Simulation summary

When the band of the W-F stretch of F bonded to W (one mode per cell) at the reacting site before the step WF4* → WF3* + F* (earlier: WF6 dissociates at its bond to F, then the fragment gives F to the face) on pristine Mo(110) slab (supercell cross-section 1.1 nm²) is calculated with PBEsol (remark: such values missed their lab check in r2SCAN+rVV10), the ω_harm is 653 cm⁻¹.

We ran DD-r2SCAN on the (Sn_Ga + F_i) complex in monoclinic indium gallium zinc oxide (space group P2/m, No. 10) (cation-ordered cell, M = 1 μB at charge +1, M = 0 μB at charge 0) (remark: such values missed their lab check) and found that its Franck–Condon shift dFC in charge state 0, from the geometry of charge state +1 is 1.95 eV.

We ran G0W0@ωB97X-D3(BJ)//ωB97X-D3(BJ) on gaseous MoCl2(PMe3) (name: dichloro(trimethylphosphine)molybdenum) (remark: not checked against measurements) and found that its electron binding energy of occupied level 7, numbered downward from the highest with degenerate levels taken together is 10.8 eV, its electron binding energy of occupied level 8, numbered downward from the highest with degenerate levels taken together is 10.8 eV, its electron binding energy of occupied level 9, numbered downward from the highest with degenerate levels taken together is 11.2 eV, its electron binding energy of occupied level 10, numbered downward from the highest with degenerate levels taken together is 11.4 eV, its electron binding energy of occupied level 11, numbered downward from the highest with degenerate levels taken together is 12.0 eV and its electron binding energy of occupied level 12, numbered downward from the highest with degenerate levels taken together is 12.4 eV.

When an In atom (with a share of the trapped electrons; neighbours O at 2.11, 2.21, 2.23 and 2.24 Å; nearest metal In at 2.81 Å; 2.28 Å from the defect) at an O vacancy holding one H (charge -1; as H on metal; the missing O was bonded to 4 In; nearest metals In at 2.0 Å, In at 2.3 Å, In at 2.3 Å, In at 2.3 Å and In at 3.6 Å) in amorphous In-Ga-O with In:Ga = 3:1 is calculated with HSE06 ΔSCF on r2SCAN geometries (remark: not checked against measurements; a learned potential made the glass; it may ionize in a larger cell; metals trap two of the electrons, and in HSE06 such forms are almost never as stable as charge +1; without the cell's charged background, about 0.2 eV higher per unit of positive charge), the In 3d BE shift vs. mean In BE of the defect-free film is -0.64 eV.